Computed values

Formula; System; Functional; Remark; Gibbs energy of reaction at 25 °C [kJ/mol]; Electronic energy of reaction [kJ/mol]
aqueous reaction H6F2O4Si4 (SMILES F[Si]1(F)O[SiH2]O[SiH2]O[SiH2]O1) + H2O → SiF2(OH)(OSiH2OSiH2OSiH2OH); undissociated solutes at 1 mol L⁻¹ in pure water, no explicit solvent molecules; ωB97M-V/SMD//B3LYP-D4; checked against only a few measurements; 27.1; -6.6